{"formula": "tetragonal SrNb4O6 (001)/cubic CdTe (100) junction", "xc": "r²SCAN+rVV10", "remark": "this method failed a lab check: work of separation", "separation work [J m⁻²]": 0.86}
{"formula": "Fe (110)/BaF2 (111)", "xc": "r²SCAN+rVV10", "remark": "this method failed a lab check: a work of adhesion's change between two substrates", "ideal work of separation (W_sep) [J m⁻²]": 0.62, "W_ad (capped at 2γ_metal) [J m⁻²]": 0.62, "Young–Dupré contact angle [°]": 141}
{"formula": "hexagonal VP (10-10)/rhombohedral Sr2NBr (10-11) junction", "xc": "r²SCAN+rVV10", "remark": "this method failed a lab check: work of separation", "separation work [J m⁻²]": 0.67}
{"formula": "orthorhombic perovskite CaMnO3 (010)/B2 TlCl (100) junction", "xc": "r²SCAN+rVV10", "separation work [J m⁻²]": 0.62, "shortest interatomic distance across the interface [Å]": 2.33, "interface dipole [eV]": 2.64}
{"formula": "Al (001)/MoSi2 (110)", "xc": "r²SCAN+rVV10", "ideal work of separation (W_sep) [J m⁻²]": 2.74, "W_ad (capped at 2γ_metal) [J m⁻²]": 2.39, "Young–Dupré contact angle [°]": 0, "interfacial distance [Å]": 2.16}
{"formula": "rock-salt NbN (100)/B1 ThSe (100) junction", "xc": "r²SCAN+rVV10", "separation work [J m⁻²]": 1.40, "shortest interatomic distance across the interface [Å]": 2.56, "contact potential difference Φ(NbN) − Φ(ThSe) [eV]": 0.53}
{"formula": "Cu(001) on N-ended TaN(0001) (tungsten carbide structure)", "xc": "r²SCAN+rVV10", "ideal work of separation (W_sep) [J m⁻²]": 3.18, "W_ad (capped at 2γ_metal) [J m⁻²]": 3.18, "Young–Dupré contact angle [°]": 55, "interfacial distance [Å]": 1.68}
{"formula": "rhombohedral RbNdS2 (0001)/orthorhombic Cu2ZnSiS4 (010) junction", "xc": "r²SCAN+rVV10", "separation work [J m⁻²]": 0.18, "shortest interatomic distance across the interface [Å]": 3.34, "interface dipole [eV]": -1.03}
{"formula": "tetragonal InGaAs2 (112) [zincblende (110)]/chalcopyrite CuAlTe2 (110) junction, fit 2", "xc": "r²SCAN+rVV10", "separation work [J m⁻²]": 1.22, "shortest interatomic distance across the interface [Å]": 2.34, "interface dipole [eV]": -0.08}
{"formula": "cubic ZnTe (110)/cubic TiPtGe (110) junction", "xc": "r²SCAN+rVV10", "separation work [J m⁻²]": 2.03, "shortest interatomic distance across the interface [Å]": 2.43, "interface dipole [eV]": -0.28}
{"formula": "face-centered cubic Pt (111)/orthorhombic LaGaO3 (110) junction", "xc": "r²SCAN+rVV10", "remark": "this method failed a lab check: work of separation", "separation work [J m⁻²]": 1.21}
{"formula": "I-42d CdSnP2(110) on F-43m InP(110)", "xc": "r²SCAN+rVV10", "separation work [J m⁻²]": 1.63, "shortest interatomic distance across the interface [Å]": 2.52, "interface dipole [eV]": 0.04}
{"formula": "F-43m GaSb(110) on I-42d CdGeAs2(101)", "xc": "r²SCAN+rVV10", "separation work [J m⁻²]": 0.72, "shortest interatomic distance across the interface [Å]": 2.40, "interface dipole [eV]": 0.02}
{"formula": "cubic ZnSe (110)/stannite-type Cu2CdSnTe4 (101) junction", "xc": "r²SCAN+rVV10", "separation work [J m⁻²]": 0.42, "shortest interatomic distance across the interface [Å]": 2.63, "interface dipole [eV]": 0.28}
{"formula": "In (101)/baddeleyite-structured HfO2 (111)", "xc": "r²SCAN+rVV10", "remark": "this method failed a lab check: a work of adhesion's change between two substrates", "ideal work of separation (W_sep) [J m⁻²]": 0.57, "W_ad (capped at 2γ_metal) [J m⁻²]": 0.57, "Young–Dupré contact angle [°]": 85}
{"formula": "Pt(111) on SnO2(110) (rutile structure)", "xc": "r²SCAN+rVV10", "remark": "this method failed a lab check: a work of adhesion's change between two substrates", "ideal work of separation (W_sep) [J m⁻²]": 1.66, "W_ad (capped at 2γ_metal) [J m⁻²]": 1.66, "Young–Dupré contact angle [°]": 102}